DFT results

VCo3 (space group P63/mmc), -3% biaxial strain in the (10-10) plane, other dimensions held by MACE-MPA-0 (machine-learned potential) -> E_strained − E_unstrained 36.33 meV/atom, average in-plane stress (σxx + σyy)/2 (tensile > 0) -19.53 GPa
Cd2Hg3S2Se3 (space group Cm), -3.6% biaxial strain in the (100) plane by DFT-PBEsol -> E_strained − E_unstrained 16.19 meV/atom, average in-plane stress (σxx + σyy)/2 (tensile > 0) -2.536 GPa
Sn2Ge2SeTe3 (space group Pm, monoclinic), -1.6% uniaxial strain along [010] by r²SCAN+rVV10 -> E_strained − E_unstrained 1.065 meV/atom, applied uniaxial stress (σ > 0 for tension) -0.711 GPa
Mn3CoFe6Ni6 (space group I4mm, tetragonal), +1.5% uniaxial strain along [001] by MEAM (force field) -> E_strained − E_unstrained 1.014 meV/atom, applied uniaxial stress (σ > 0 for tension) 1.907 GPa
SnGeSi4C4 (space group Cm, monoclinic), -2.4% biaxial strain in the (010) plane by DFT (r2SCAN) (remark: doubtful) -> E_strained − E_unstrained 17.84 meV/atom
HfTi3O8 (space group Cm, monoclinic), +2% biaxial strain in the (100) plane, other dimensions held by DFT-PBEsol -> E_strained − E_unstrained 11.96 meV/atom, average in-plane stress (σxx + σyy)/2 (tensile > 0) 7.887 GPa
PbGeTe6 (space group P4/mmm, tetragonal), +2.4% biaxial strain in the (110) plane, other dimensions held by DFT-PBEsol (remark: doubtful) -> E_strained − E_unstrained 11.33 meV/atom
delafossite ScCuO2 (space group R-3m), +4.5% biaxial strain in the (0001) plane, other dimensions held by DFT-PBEsol -> E_strained − E_unstrained 39.64 meV/atom, average in-plane stress (σxx + σyy)/2 (tensile > 0) 10.87 GPa
Fe2Pd3Ni3 (space group Pm, monoclinic), +0.75% biaxial strain in the (001) plane by PET-OMat-S (machine-learned potential) -> E_strained − E_unstrained 1.349 meV/atom, average in-plane stress (σxx + σyy)/2 (tensile > 0) 2.202 GPa
Cr4Ru (space group I4/m), -1% biaxial strain in the (100) plane by MACE-MPA-0 (machine-learned potential) -> E_strained − E_unstrained 2.890 meV/atom, average in-plane stress (σxx + σyy)/2 (tensile > 0) -3.798 GPa
W3Au (space group Pm-3n), +0.8% uniaxial strain along [111] by EAM (force field) -> E_strained − E_unstrained 0.961 meV/atom, applied uniaxial stress (σ > 0 for tension) 2.267 GPa
CrTe2 (space group Pnnm, orthorhombic), +1% biaxial strain in the (001) plane, other dimensions held by MACE-MPA-0 (machine-learned potential) (remark: not the ground state) -> E_strained − E_unstrained 2.202 meV/atom, average in-plane stress (σxx + σyy)/2 (tensile > 0) 1.346 GPa
Ni2MnSb (space group Pm-3m), -3.6% biaxial strain in the (001) plane by MACE-MPA-0 (machine-learned potential) -> E_strained − E_unstrained 11.68 meV/atom, average in-plane stress (σxx + σyy)/2 (tensile > 0) -3.615 GPa
Mn6Fe3Co2Ni (space group Cm), +1.5% biaxial strain in the (001) plane, other dimensions held by PET-OMAD-S (machine-learned potential) -> E_strained − E_unstrained 8.919 meV/atom, average in-plane stress (σxx + σyy)/2 (tensile > 0) 9.089 GPa
Cr3Rh4 (space group I4/mmm, tetragonal), +1.5% biaxial strain in the (001) plane by DFT-PBEsol (remark: doubtful) -> E_strained − E_unstrained 7.368 meV/atom
Ge2Si2C (space group Imm2, orthorhombic), -1.2% biaxial strain in the (100) plane by PET-OMat-S (machine-learned potential) -> E_strained − E_unstrained 3.271 meV/atom, average in-plane stress (σxx + σyy)/2 (tensile > 0) -2.465 GPa
K4HgP2 (space group R-3m, rhombohedral), +1% biaxial strain in the (11-20) plane, other dimensions held by CHGNet 0.3.0 (machine-learned potential) -> E_strained − E_unstrained 0.677 meV/atom, average in-plane stress (σxx + σyy)/2 (tensile > 0) 0.301 GPa
In2Al5Sb6As (space group R3m, rhombohedral), -3% biaxial strain in the (0001) plane by PET-MAD-S 1.6 (machine-learned potential) -> E_strained − E_unstrained 17.82 meV/atom, average in-plane stress (σxx + σyy)/2 (tensile > 0) -3.315 GPa
SbSe2 (space group C2/m, monoclinic), +3% biaxial strain in the (001) plane, other dimensions held by r²SCAN+D3(BJ) -> E_strained − E_unstrained 8.984 meV/atom, average in-plane stress (σxx + σyy)/2 (tensile > 0) 1.621 GPa
Cd3HgS4 (space group R3m, rhombohedral), +3% biaxial strain in the (11-20) plane by SevenNet-0 (machine-learned potential) -> E_strained − E_unstrained 10.34 meV/atom, average in-plane stress (σxx + σyy)/2 (tensile > 0) 2.206 GPa
BiN2F5 (space group Immm, orthorhombic), +1.5% biaxial strain in the (100) plane by r²SCAN+D3(BJ) -> E_strained − E_unstrained -0.739 meV/atom, average in-plane stress (σxx + σyy)/2 (tensile > 0) 0.290 GPa
D019 Ti3In (space group P63/mmc), -0.5% uniaxial strain along [1-100] by SevenNet-l3i5 (machine-learned potential) -> E_strained − E_unstrained 0.060 meV/atom, applied uniaxial stress (σ > 0 for tension) -0.232 GPa
Cd3STe2 (space group Imm2, orthorhombic), -3% biaxial strain in the (001) plane by Stillinger-Weber (force field) -> E_strained − E_unstrained 12.31 meV/atom, average in-plane stress (σxx + σyy)/2 (tensile > 0) -2.187 GPa
Cu6Hf2TaAs6 (space group P-31m, trigonal), +1.5% biaxial strain in the (11-20) plane by PET-OMAD-S (machine-learned potential) -> E_strained − E_unstrained 3.313 meV/atom, average in-plane stress (σxx + σyy)/2 (tensile > 0) 2.127 GPa
Co6PtNi (space group C2/m), -2.4% uniaxial strain along [100] by EAM (force field) -> E_strained − E_unstrained 2.367 meV/atom, applied uniaxial stress (σ > 0 for tension) -2.617 GPa
Y3Zn2Ga (space group P-3m1, trigonal), +2.4% biaxial strain in the (0001) plane, other dimensions held by SevenNet-0 (machine-learned potential) -> E_strained − E_unstrained 10.85 meV/atom, average in-plane stress (σxx + σyy)/2 (tensile > 0) 2.974 GPa
CdIn4P4S (space group R3m), +2% biaxial strain in the (0001) plane, other dimensions held by PET-OMat-S (machine-learned potential) -> E_strained − E_unstrained 8.598 meV/atom, average in-plane stress (σxx + σyy)/2 (tensile > 0) 2.488 GPa
A15 Nb3Sn (space group Pm-3n, cubic), +2% biaxial strain in the (001) plane by DFT (r2SCAN) (remark: doubtful) -> E_strained − E_unstrained 5.198 meV/atom
C14H18Au2Cl4N2 (space group C2/m, monoclinic), +0.75% biaxial strain in the (001) plane by PET-OMat-S+D3(BJ) (machine-learned potential) -> E_strained − E_unstrained 0.149 meV/atom, average in-plane stress (σxx + σyy)/2 (tensile > 0) 0.259 GPa
AgZnTe2 (space group I-42d, tetragonal), +3% uniaxial strain along [110] by PET-OMat-S (machine-learned potential) -> E_strained − E_unstrained 2.528 meV/atom, applied uniaxial stress (σ > 0 for tension) 0.858 GPa
Mn2Hf3Si4 (space group C2/m), +1.5% biaxial strain in the (001) plane by PET-OMAD-S (machine-learned potential) -> E_strained − E_unstrained 6.983 meV/atom, average in-plane stress (σxx + σyy)/2 (tensile > 0) 4.833 GPa
Co3Cu3Al2 (space group Amm2, orthorhombic), +1.5% biaxial strain in the (001) plane, other dimensions held by MACE-MPA-0 (machine-learned potential) -> E_strained − E_unstrained 5.341 meV/atom, average in-plane stress (σxx + σyy)/2 (tensile > 0) 4.630 GPa